Computed values

Crystal, Symmetry, Functional, RhCuAl2–CoCuAl2 mixing energy (Cmme endmembers as reference) [meV per atom]
CoRhCu2Al4, "Cmm2, #35", PET-OMat-S (machine-learned potential), 7.073